A surface Co atom (bonded to 9 Co, and to W of the adsorbate; level with the adsorbate-free surface's top heavy atom) beside the adsorbed product of the step WF5* → WF4* + F* (earlier: WF6 dissociates at its bond to F) on clean (0001) surface of cobalt (adsorbed at an areal density of 1.19/nm²) was studied in r2SCAN+rVV10 (remark: the product may have lower forms), where its shortest bond length Co-Co equals 2.42 Å, its longest bond length Co-Co equals 2.54 Å and its bond length Co-W (to the adsorbate) equals 2.21 Å.